Computed values

Calculations on TaSiP [P4/nmm] with HSE12s yield a calculated band gap of 0.00 eV.
With PET-MAD-S 1.6 (machine-learned potential), we obtain for Ir2Ti [Cmmm] a formation energy of -0.87 eV/atom.
With PET-OMat-S (machine-learned potential), we obtain for SrEu2Al6Ge6 [P-31m] (remark: without LO-TO splitting) a highest zone-center phonon frequency of 284 cm-1.
With DFT-HSE06, we obtain for EuFCl [P4/nmm] (+1% uniaxial strain along [001]) a calculated band gap of 2.62 eV.